DFT results

wurtzite GaN (space group P63mc), Li on Ga's site, charge 0, spin 1, about Cs symmetry, nucleus: Ga with 4 N at 1.89 to 1.97 Å, 3.86 Å from the atom with the most spin, mean of 2 alike / HSE06 hybrid DFT (remark: the isotropic part lacks core polarization) / principal ⁶⁹Ga hyperfine value (smallest in size): -4.93 MHz / principal ⁶⁹Ga hyperfine value (middle in size): -5.45 MHz / principal ⁶⁹Ga hyperfine value (largest in size): -5.71 MHz
beta-Ga2O3 (space group C2/m), F on O's site next to N on O's site, charge +1, spin 1/2, on the O site with 3 Ga at a mean 1.91 Å and the O site with 3 Ga at a mean 1.87 Å, about C1 symmetry, nucleus: Ga with 4 O at 1.83 to 1.89 Å, 3.41 Å from the atom with the most spin / HSE06 hybrid DFT (remark: the isotropic part lacks core polarization) / principal ⁶⁹Ga hyperfine value (smallest in size): -5.66 MHz / principal ⁶⁹Ga hyperfine value (middle in size): -6.81 MHz / principal ⁶⁹Ga hyperfine value (largest in size): -6.90 MHz